DFT results

According to HSE06 on r²SCAN geometries, an O atom (bonded to 2 In, 1 Ga and 1 Zn; 3.25 Å from the defect) at an O vacancy holding one H (charge -1; as H on metal; the missing O was bonded to 1 In, 1 Ga and 2 Zn; nearest metals Zn at 1.6 Å, In at 2.0 Å, In at 2.2 Å, Zn at 2.3 Å and Ga at 3.0 Å) in amorphous mixed oxide of indium, gallium and zinc in the atomic proportions 4:2:3 (remark: such values missed their lab check; a learned potential made the glass; it may ionize in a larger cell; metals trap two of the electrons, and in HSE06 such forms are almost never as stable as charge +1) has a quadrupole coupling C_Q of ¹⁷O of -2.98 MHz.
At the r2SCAN level, tetragonal (P42/nmc) Hf0.5Zr0.5O2 with Ga on 6.25% of the cation sites and F on 3.12% of the anion sites (stress-free, one quasi-random Hf15Zr15Ga2O62F2 cell) (remark: the same calculation in r2SCAN+rVV10 missed its lab check) shows an energy relative to the polar Pca21 phase of 29.9 meV per formula unit.
At the r2SCAN level, polar orthorhombic (Pca21) Hf₀.₅Zr₀.₅O₂ with Al on 6.25% of the cation sites and compensating vacancies on 1.56% of the O sites (film orientation (111), biaxial strain 0%, one Hf₁₅Zr₁₅Al₂O₆₃ SQS, switching path: uniform, polar ↔ spacer layer swap) (remark: not checked against measurements) shows an energy of the reversed state relative to the start, with the dopants left in place of 20.6 meV per formula unit and a spontaneous polarization (half the charge switched along c) of 38.9 μC/cm².
According to DD-RSH-CAM, substitutional Ta on the Ga site (Ta_{Ga}) in GaAs has a lowest stable charge of 0.00 e.
According to ωB97X-D3(BJ), gaseous VCp (name: (cyclopentadienyl)vanadium) has a Hirshfeld charge on the V atom of 0.08 e, a Hirshfeld charge on the cyclopentadienyl ligand of -0.09 e, a Hirshfeld spin population on the V atom of 3.77 and a Hirshfeld spin population on the cyclopentadienyl ligand of 0.24.
At the ωB97X-D3(BJ) level, gaseous ScO(OH)⁺ (doublet, cation of: hydroxooxoscandium) shows a zero-point energy of 0.402 eV.
At the r2SCAN level, half-Heusler MgNiBi (remark: not checked against measurements) shows a share of the projected density of states at the Fermi level (Mg s orbitals) of 2 %, a share of the projected density of states at the Fermi level (Mg p orbitals) of 3 %, a share of the projected density of states at the Fermi level (Ni s orbitals) of 3 %, a share of the projected density of states at the Fermi level (Ni p orbitals) of 7 %, a share of the projected density of states at the Fermi level (Ni d orbitals) of 41 % and a share of the projected density of states at the Fermi level (Bi s orbitals) of 2 %.
At the ωB97M-V//ωB97X-D3(BJ) level, the S-loss channel forming ZrS⁻ in DEA to gaseous ZrS₂ (remark: not checked against measurements) shows a thermochemical threshold energy at 0 K of 3.61 eV.
At the r²SCAN-D4//ωB97X-D3(BJ) level, the gas-phase dissociation V(OH) → V + OH (remark: not checked against measurements; a ground state's spin is unsure) shows a bond dissociation energy at 0 K of 4.96 eV.
According to PBE0-D3(BJ) on r²SCAN+rVV10 geometries, the reaction Si-CH3 + HCl → Si-Cl + CH4 of one molecule with one Si-CH3 bond in carbon-doped oxide (SiCOH) with two CH3 for every three Si (amorphous Si₂₇C₁₈O₄₅H₅₄ model) (one representative site, d(Si–C) = 1.84 Å, attacked Si bound to 3 O + 1 C, leaving C to 3 H + 1 Si, ∠Si–C–X = 111°, 111°, 111°) (remark: not checked against measurements; the glass is a bond-switching model) has an energy of the molecule beside the bond before it reacts (relative to the free gas and the empty glass) of -0.21 eV.
At the harmonic transition-state theory on optB88-vdW//rev-vdW-DF2 level, Al(CH₃)₂BrCl* + TiBr₃* -> Ti(CH₃)Br₃* + Al(CH₃)BrCl* on Al-terminated Al₃Ti (110) (remark: the same calculation in rev-vdW-DF2 missed its lab check on barriers; the saddle is only one stage's, and another may be higher; DFT didn't follow the whole path) shows a log10 of the backward rate constant in s⁻¹ (300 °C, per site at unit coverages) of 1.2.
According to HSE06 on r²SCAN geometries, an H atom (neighbours Zn at 1.67 Å (which has 3 O), Zn at 1.81 Å (3 O); nearest O at 2.84 and 2.84 Å) at an O vacancy holding two H (charge +2; as one H on metal and a hydroxyl; the missing O was bonded to 1 In and 3 Zn; nearest metals Zn at 2.0 Å, Zn at 2.3 Å, Zn at 2.4 Å, In at 2.4 Å and Zn at 3.2 Å) in amorphous In-Zn oxide (In:Zn = 1:3) (remark: such values missed their lab check, which had only other elements; a learned potential made the glass) has a quadrupole coupling C_Q of ²H of 0.039 MHz and a field-gradient asymmetry η of 0.89.
According to r2SCAN, Zn at the Σ7 (321)/[-111] symmetric tilt GB in bcc Mo (replacing the least crowded molybdenum atom, one solute atom for every 0.93 nm²) (remark: this method missed its lab check) has a segregation energy from a substitutional site in bulk Mo (negative if bound) of -0.14 eV.
At the LDA level, rutile TiO2 with 1 La for Ti and 1 Cl for O in 8 formula units (lowest arrangement found, stress-free, space group Imm2, the ideal rutile cell's axes a ≤ b) (remark: the same calculation in PBEsol on the r2SCAN+rVV10 structure missed its lab check) shows an optical permittivity along a of 5.90, an optical permittivity along b of 5.90 and an optical permittivity along c of 6.64.
At the r²SCAN with HSE06 band edges level, substitutional Y on the Si site (Y_{Si}) in zircon (ZrSiO₄) (atoms exchanged with reservoirs of the pure elements) (remark: not converged with the cell's size; not checked against measurements) shows a formation energy with Fermi level in mid gap of 2.91 eV and a most stable charge with Fermi level in mid gap of -1 e.
According to HSE06 on r²SCAN geometries, an O atom (bonded to 4 Zn; 3.39 Å from the defect) at an O vacancy (charge +2; the missing O was bonded to 4 Zn; nearest metals Zn at 1.7 Å, Zn at 2.1 Å, Zn at 2.9 Å, Zn at 2.9 Å and Zn at 3.0 Å) in amorphous indium zinc oxide with an atomic In:Zn ratio of 1:5 (remark: such values missed their lab check; a learned potential made the glass) has a quadrupole coupling C_Q of ¹⁷O of -1.92 MHz.